Calculated properties

With HISS, we obtain for hafnium-site scandium in polar orthorhombic hafnium dioxide (space group Pca2_1) (net magnetization 1 μB (q = 0), 0 μB (q = -1)) (remark: the same atoms are lower as another defect; this method missed its lab check) a (0/−) defect level above the top of the valence band of 1.26 eV and a (0/−) defect level below the bottom of the conduction band of 5.71 eV.
With G0W0@r2SCAN + r2SCAN relaxation energies, we obtain for oxygen-site phosphorus in alpha-quartz silicon dioxide (remark: an unsure finite-size correction; the carriers may be the host's own; a charge may not be stable; the host's gap may be too narrow; not converged with the cell's size; not checked against measurements) a (4+/3+) defect level above the top of the valence band of 0.94 eV.
Calculations on interstitial Ag in HfZrO4 (space group P21) (an ordered alloy) with r2SCAN with HSE06 band edges (remark: a lower state may be missing; less sure for a partly filled d or f shell; the carriers may be the host's own; the host's gap may be too narrow; the guest may have taken a host atom's site) yield a (+/−) defect level above the top of the valence band of 4.22 eV and a (+/−) defect level below the bottom of the conduction band of 1.49 eV.
Calculations on a complex of silicon-site germanium and silicon-site carbon in beta-trisilicon tetranitride (ground-state structure at each charge state q) with DD-r2SCAN (remark: its two charges lie on unlike sites or axes; not checked against measurements) yield a (0/−) defect level above the top of the valence band of 4.65 eV, a pressure derivative of the (0/-1) level position above the valence-band maximum of 45 meV/GPa and a pressure dependence of the (0/-1) level depth below E_C, d(E_C − E_T)/dP of -31 meV/GPa.
Calculations on As on O's site in monoclinic ZrO2 (space group P21/c) (on the O site with 3 Zr neighbours at a mean 2.09 Å, net spin 1 μB at charge +6 and 0 μB at charge +5, in a metastable form at charge +5) with HISS (remark: it has rearranged away from the named sites; one charge is never the lowest (negative U); an unsure charge correction; this method missed its lab check) yield a (6+/5+) defect level above the top of the valence band of 1.54 eV and a (6+/5+) defect level below the bottom of the conduction band of 4.59 eV.
Calculations on interstitial Ta in InAl3P4 (space group P-43m) (an ordered alloy) with DD-RSH-CAM (remark: a lower state may be missing; spin-orbit coupling matters here, and is left out; less sure for a partly filled d or f shell; this method missed its lab check) yield a (2+/+) defect level above the top of the valence band of 1.38 eV, a (2+/+) defect level below the bottom of the conduction band of 1.17 eV, a (+/0) defect level above the top of the valence band of 1.90 eV, a (+/0) defect level below the bottom of the conduction band of 0.65 eV, a (0/−) defect level above the top of the valence band of 2.39 eV and a (0/−) defect level below the bottom of the conduction band of 0.16 eV.
With r2SCAN+rVV10 on r2SCAN geometries, we obtain for a-SiOₓ with x = 1.75 and one extra In atom (averaged over cells with only the lowest-energy site of each counted) (remark: not checked against measurements; the glass is a bond-switching model) a (+/0) defect level above the top of the valence band of 3.17 eV.
With r2SCAN+rVV10 + SOC, we obtain for substitutional phosphorus on the sulfur sublattice of a suspended 2H-MoS2 monolayer at 2% compressive biaxial strain (remark: such values missed their lab check) a (0/−) defect level above the top of the valence band of 0.46 eV, a (0/−) defect level below the bottom of the conduction band of 1.46 eV and an ε(0/-1) vs. vacuum of -5.57 eV.